DFT results

Q: What does harmonic transition-state theory on RPBE//rev-vdW-DF2 give for the reaction Zr(N(CH3)2)* → Zr* + N(CH3)2* on Si-terminated ZrSi2(021) (axes c < a < b) (remark: the barrier may be too low, as DFT didn't follow the whole path)?
A: The log₁₀ of the forward rate constant kf (s⁻¹) at 200 °C is -7.0, the log₁₀ of the forward rate constant kf (s⁻¹) at 300 °C is -3.8, the log₁₀ of the forward rate constant kf (s⁻¹) at 400 °C is -1.5 and the log₁₀(k_−1/s⁻¹), reverse step, per site with θ = 1 for each reacting adsorbate, T = 300 °C is 3.4.

Task: estimate the RPBE ΔSCF on r2SCAN+rVV10 geometries result for a surface Cu atom (bonded to H and 9 Cu, and to Si of the adsorbate; 0.1 Å above the adsorbate-free surface's top heavy atom; one of 2 alike) beside intact adsorbed SiH4 on clean Cu(111) surface (surface concentration Γ = 1.14 nm⁻²) (remark: its lab check passed, but had no case like this).
Answer: Cu 2p3/2 binding energy (referenced to the Fermi level, calibrated to one measured line) 933.33 eV and copper 2p3/2 core-electron binding energy shift (ΔCEBE) from the same level in the substrate 0.52 eV

Task: estimate the LDA result for wurtzite AlN with In on 8.33% of the cation sites, with the dopants confined to every second basal plane (stress-free, Al44In4N48 cell, lowest unconstrained path found for polarization reversal in 48 formula units) (remark: not checked against measurements).
Answer: polarization switching barrier 96.3 meV per formula unit

Q: What does LDA + Kubo-Greenwood on PBEsol geometries give for a random distribution of yttrium vacancies in Al2Y (Fd-3m, No. 227) (18% of Y sites, equivalent to 5.9 per 100 total lattice sites, no thermal vibrations, isotropic average) (remark: not checked against measurements)?
A: The electrical resistivity in the T → 0 limit is 106 uOhm cm and the residual resistivity per unit defect concentration is 18 μΩ cm per % of sites.